Calculated properties

When an O atom (bonded to 3 In and 1 Zn at 2.01 to 2.23 Å) in InGaZnO4 in a low-density amorphous state at 5.24 g/cm³ (quenched, defect-free, sample ID 4) is calculated with r2SCAN (remark: such values missed their lab check; a learned potential made the glass), the ¹⁷O quadrupole coupling constant (C_Q) is 3.12 MHz and the electric-field-gradient (EFG) asymmetry η is 0.18.

We ran r2SCAN on an O atom (bonded to 3 In and 1 Ga; 2.92 Å from the defect) at an O vacancy holding one H (charge -1; as H on metal; the missing O was bonded to 4 In; nearest metals In at 1.7 Å, In at 1.9 Å, In at 2.2 Å, In at 3.1 Å and In at 3.7 Å) in amorphous InGaZnO_x (In/Ga/Zn molar ratio 10/1/1) (remark: such values missed their lab check; a learned potential made the glass; it may ionize in a larger cell; metals trap two of the electrons, and in HSE06 such forms are almost never as stable as charge +1) and found that its ¹⁷O quadrupole coupling constant (C_Q) is 2.82 MHz and its electric-field-gradient (EFG) asymmetry η is 0.17.

We ran LAK on r2SCAN geometries on an O atom (bonded to 3 In and 1 Zn; 3.06 Å from the defect) at interstitial H (charge -1; as H on metal; nearest metals In at 1.8 Å, Ga at 1.9 Å, In at 2.8 Å, In at 3.0 Å and In at 3.2 Å) in amorphous In-Ga-Zn oxide (In:Ga:Zn = 3:1:1) (remark: such values missed their lab check; a learned potential made the glass; usually not the lowest form at this charge) and found that its ¹⁷O quadrupole coupling constant (C_Q) is -2.04 MHz.

We ran HSE06 on r2SCAN geometries on an O atom (bonded to 1 In and 3 Zn; 3.30 Å from the defect) at an O vacancy (charge 0; the missing O was bonded to 4 Zn; nearest metals Zn at 1.5 Å, Zn at 1.9 Å, Zn at 2.2 Å, Zn at 2.3 Å and Zn at 3.3 Å) in amorphous In-Zn oxide (In:Zn = 1:3) (remark: such values missed their lab check; a learned potential made the glass; includes a lasting rearrangement of the glass) and found that its ¹⁷O quadrupole coupling constant (C_Q) is -2.29 MHz.

We ran r2SCAN on an O atom (bonded to 2 In, 1 Ga and 1 Zn; 2.77 Å from the defect) at an O vacancy holding one H (charge -1; as H on metal; the missing O was bonded to 2 In and 2 Zn; nearest metals In at 1.3 Å, In at 1.7 Å, In at 2.8 Å, Zn at 3.8 Å and Ga at 3.8 Å) in amorphous InGaZnO_x (In/Ga/Zn molar ratio 3/1/2) (remark: such values missed their lab check; a learned potential made the glass; metals trap two of the electrons, and in HSE06 such forms are almost never as stable as charge +1) and found that its ¹⁷O quadrupole coupling constant (C_Q) is 1.43 MHz and its electric-field-gradient (EFG) asymmetry η is 0.51.

When an O atom (neighbours In at 2.07 Å (which has 5 O), In at 2.08 Å (6 O), In at 2.10 Å (5 O); 2.94 Å from the defect) at an O vacancy (charge +2; the missing O was bonded to 3 In; nearest metals In at 2.4 Å, In at 2.6 Å, In at 2.8 Å, In at 3.8 Å and In at 3.9 Å) in amorphous-phase In2O3 is calculated with r2SCAN (remark: such values missed their lab check; a learned potential made the glass), the ¹⁷O quadrupole coupling constant (C_Q) is 5.99 MHz and the electric-field-gradient (EFG) asymmetry η is 0.47.

We ran r2SCAN on an O atom (bonded to 2 In and 2 Zn; 2.92 Å from the defect) at interstitial H (charge -1; as a hydroxyl; nearest metals Zn at 2.5 Å, Zn at 2.5 Å, Zn at 2.6 Å, Ga at 2.7 Å and In at 2.8 Å) in amorphous InGaZnO_x (In/Ga/Zn molar ratio 1/1/2) (remark: such values missed their lab check; a learned potential made the glass; metals trap two of the electrons, and in HSE06 such forms are almost never as stable as charge +1; includes a lasting rearrangement of the glass) and found that its ¹⁷O quadrupole coupling constant (C_Q) is 4.01 MHz and its electric-field-gradient (EFG) asymmetry η is 0.48.

We ran r2SCAN with semicore states on an O atom (bonded to 1 In and 2 Ga at 1.86 to 2.16 Å) in amorphous In-Ga oxide (In:Ga = 1:1) (defect-free, quenched sample 1) (remark: such values missed their lab check; a learned potential made the glass; the sign means little, as η is near 1) and found that its ¹⁷O quadrupole coupling constant (C_Q) is 3.70 MHz.

When an O atom (bonded to 2 In and 1 Zn; 3.82 Å from the defect) at an O vacancy (charge +2; the missing O was bonded to 1 In, 1 Ga and 2 Zn; nearest metals Zn at 2.1 Å, In at 2.5 Å, Ga at 2.6 Å, Zn at 2.7 Å and Zn at 3.5 Å) in amorphous InGaZnO_x (In/Ga/Zn molar ratio 4/2/3) is calculated with r2SCAN (remark: such values missed their lab check; a learned potential made the glass; includes a lasting rearrangement of the glass), the ¹⁷O quadrupole coupling constant (C_Q) is 5.27 MHz and the electric-field-gradient (EFG) asymmetry η is 0.58.

When an O atom (bonded to 2 In, 1 Ga and 1 Zn at 1.90 to 2.17 Å) in amorphous In-Ga-Zn oxide (In:Ga:Zn = 2:1:3) (defect-free, quenched sample 2) is calculated with LAK on r2SCAN geometries (remark: such values missed their lab check; a learned potential made the glass), the ¹⁷O quadrupole coupling constant (C_Q) is -1.28 MHz.

We ran r2SCAN on an O atom (bonded to 4 Zn at 1.92 to 2.03 Å) in amorphous In-Ga-Zn oxide (In:Ga:Zn = 1:1:4) (defect-free, quenched sample 4) (remark: such values missed their lab check; a learned potential made the glass) and found that its ¹⁷O quadrupole coupling constant (C_Q) is 1.59 MHz and its electric-field-gradient (EFG) asymmetry η is 0.41.

We ran r2SCAN with semicore states on an O atom (bonded to 3 In and 1 Ga at 1.95 to 2.37 Å) in amorphous InGaZnO_x (In/Ga/Zn molar ratio 3/2/1) (quenched, defect-free, sample ID 1) (remark: such values missed their lab check; a learned potential made the glass) and found that its ¹⁷O quadrupole coupling constant (C_Q) is 2.15 MHz.

We ran r2SCAN on an O atom (bonded to 3 In; to 3 In and 1 Zn without the defect; 3.63 Å from the defect) at an O vacancy holding one H (charge +1; as H on metal; the missing O was bonded to 4 In; nearest metals In at 2.0 Å, In at 2.2 Å, In at 2.8 Å, In at 3.0 Å and In at 3.6 Å) in amorphous ternary oxide containing indium and zinc in a mole ratio of 5 to 1 (remark: such values missed their lab check; a learned potential made the glass) and found that its ¹⁷O quadrupole coupling constant (C_Q) is 3.80 MHz and its electric-field-gradient (EFG) asymmetry η is 0.20.

We ran LAK on r2SCAN geometries on an O atom (bonded to 1 In and 3 Zn; to 2 In and 2 Zn without the defect; 3.96 Å from the defect) at an O vacancy holding two H (charge 0; as two H on metals; the missing O was bonded to 2 In and 1 Ga; nearest metals Ga at 1.8 Å, In at 2.1 Å, Zn at 3.0 Å, In at 3.2 Å and Zn at 3.4 Å) in amorphous InGaZnO_x (In/Ga/Zn molar ratio 5/1/6) (remark: such values missed their lab check; a learned potential made the glass; includes a lasting rearrangement of the glass) and found that its ¹⁷O quadrupole coupling constant (C_Q) is 1.49 MHz.

We ran LAK on r2SCAN geometries on an O atom (of a hydroxyl; neighbours In at 2.16 Å (which has 6 O), In at 2.20 Å (5 O), Ga at 2.26 Å (6 O); H at 0.989 Å; 0.99 Å from the defect) at interstitial H (charge +1; as a hydroxyl; nearest metals Ga at 2.3 Å, In at 2.5 Å, In at 2.5 Å, Ga at 2.7 Å and Ga at 2.9 Å) in amorphous ternary oxide containing indium and gallium in a mole ratio of 1 to 2 (remark: such values missed their lab check; a learned potential made the glass) and found that its ¹⁷O quadrupole coupling constant (C_Q) is -5.53 MHz and its electric-field-gradient (EFG) asymmetry η is 0.71.

When an O atom (bonded to 3 Ga; 2.59 Å from the defect) at an O vacancy holding two H (charge +2; as one H on metal and a hydroxyl; the missing O was bonded to 2 Ga and 1 Zn; nearest metals Ga at 1.9 Å, Ga at 2.0 Å, Zn at 2.9 Å, Ga at 3.3 Å and Ga at 3.3 Å) in amorphous InGaZnO_x (In/Ga/Zn molar ratio 1/3/2) is calculated with r2SCAN (remark: such values missed their lab check; a learned potential made the glass), the ¹⁷O quadrupole coupling constant (C_Q) is 5.03 MHz and the electric-field-gradient (EFG) asymmetry η is 0.41.

When an O atom (bonded to 3 In and 1 Ga; 2.66 Å from the defect) at an O vacancy holding one H (charge +1; as H on metal; the missing O was bonded to 2 In, 1 Ga and 1 Zn; nearest metals Ga at 2.0 Å, Zn at 2.2 Å, In at 2.4 Å, In at 2.6 Å and In at 2.8 Å) in amorphous InGaZnO_x (In/Ga/Zn molar ratio 4/1/1) is calculated with r2SCAN (remark: such values missed their lab check; a learned potential made the glass; the sign means little, as η is near 1), the ¹⁷O quadrupole coupling constant (C_Q) is -1.63 MHz and the electric-field-gradient (EFG) asymmetry η is 0.90.

We ran HSE06 on r2SCAN geometries on an O atom (bonded to 4 In at 2.14 to 2.28 Å) in amorphous InGaZnO_x (In/Ga/Zn molar ratio 2/1/2) (quenched, defect-free, sample ID 4) (remark: such values missed their lab check; a learned potential made the glass) and found that its ¹⁷O quadrupole coupling constant (C_Q) is -2.11 MHz.

We ran r2SCAN on an O atom (bonded to 3 In; 3.97 Å from the defect) at an O vacancy holding two H (charge +2; as one H on metal and a hydroxyl; the missing O was bonded to 1 In, 1 Ga and 2 Zn; nearest metals In at 1.8 Å, Zn at 2.0 Å, Zn at 2.2 Å, Ga at 2.4 Å and Zn at 3.6 Å) in amorphous InGaZnO_x (In/Ga/Zn molar ratio 2/1/1) (remark: such values missed their lab check; a learned potential made the glass) and found that its ¹⁷O quadrupole coupling constant (C_Q) is 5.19 MHz and its electric-field-gradient (EFG) asymmetry η is 0.44.

We ran LAK on r2SCAN geometries on an O atom (bonded to 2 In and 1 Zn; 3.61 Å from the defect) at an O vacancy holding two H (charge 0; as two H on metals; the missing O was bonded to 4 In; nearest metals In at 2.1 Å, In at 2.2 Å, In at 2.7 Å, In at 3.0 Å and In at 3.5 Å) in amorphous ternary oxide containing indium and zinc in a mole ratio of 2 to 1 (remark: such values missed their lab check; a learned potential made the glass; the structure isn't a minimum in HSE06) and found that its ¹⁷O quadrupole coupling constant (C_Q) is 4.82 MHz.

We ran r2SCAN with semicore states on an O atom (bonded to 2 Ga and 1 Zn at 1.83 to 1.98 Å) in amorphous Ga-Zn oxide (Ga:Zn = 1:1) (defect-free, quenched sample 2) (remark: such values missed their lab check; a learned potential made the glass) and found that its ¹⁷O quadrupole coupling constant (C_Q) is 3.94 MHz.

When an O atom (bonded to 3 Ga; 2.78 Å from the defect) at interstitial H (charge -1; as a hydroxyl; nearest metals Ga at 2.5 Å, Ga at 2.5 Å, Ga at 2.8 Å, Ga at 3.0 Å and Ga at 3.0 Å) in amorphous Ga2O3 is calculated with r2SCAN (remark: such values missed their lab check; a learned potential made the glass; metals trap two of the electrons, and in HSE06 such forms are almost never as stable as charge +1; includes a lasting rearrangement of the glass), the ¹⁷O quadrupole coupling constant (C_Q) is 5.44 MHz and the electric-field-gradient (EFG) asymmetry η is 0.64.

We ran LAK on r2SCAN geometries on an O atom (bonded to 1 In and 2 Ga at 1.82 to 2.14 Å) in amorphous In-Ga-Zn oxide (In:Ga:Zn = 2:3:1) (defect-free, quenched sample 2) (remark: such values missed their lab check; a learned potential made the glass) and found that its ¹⁷O quadrupole coupling constant (C_Q) is 3.07 MHz.

When an O atom (bonded to 1 In and 3 Zn; 3.65 Å from the defect) at interstitial H (charge +1; as a hydroxyl; nearest metals Zn at 2.4 Å, Zn at 2.5 Å, Zn at 2.5 Å, Zn at 2.6 Å and Zn at 2.7 Å) in amorphous ternary oxide containing indium and zinc in a mole ratio of 1 to 5 is calculated with LAK on r2SCAN geometries (remark: such values missed their lab check; a learned potential made the glass; includes a lasting rearrangement of the glass), the ¹⁷O quadrupole coupling constant (C_Q) is -2.53 MHz.

We ran HSE06 on r2SCAN geometries on an O atom (bonded to 1 Ga and 3 Zn; 2.95 Å from the defect) at an O vacancy (charge 0; the missing O was bonded to 1 In and 2 Zn; nearest metals Zn at 1.6 Å, Zn at 1.7 Å, In at 1.9 Å, Zn at 3.0 Å and Zn at 3.0 Å) in amorphous In-Ga-Zn oxide (In:Ga:Zn = 1:3:6) (remark: such values missed their lab check; a learned potential made the glass) and found that its ¹⁷O quadrupole coupling constant (C_Q) is 2.23 MHz.